Simulation summary

Ca2LaTaO6 [C2/m] was studied in DFT (PBEsol), where its formation enthalpy equals -3.18 eV/atom.
Within HSE06 hybrid DFT, K2SF6 [Fm-3m] is found to have a formation enthalpy of -2.09 eV/atom.
CaPdAl [No. 129] was studied in r2SCAN meta-GGA, where its formation enthalpy equals -0.73 eV/atom.
Within DFT-LDA, CaYS2 [R-3m] is found to have a formation enthalpy of -2.32 eV/atom.